[rev-vdW-DF2//r2SCAN+rVV10] clean Ge(001)-2×1 terminated by a monolayer of Si, reaction GeH4(g) → GeH3* + H* (dissociative adsorption) at the two atoms of one dimer (bare Si and bare Si), 2.56 nm² cell (remark: r2SCAN+rVV10 missed its lab check on barriers): activation barrier (from the adsorbed state) = 0.34 eV, transition-state energy (relative to the separated reactants) = -0.04 eV, reverse barrier = 2.06 eV, overall barrier (largest rise from any state to a later one) = 0.34 eV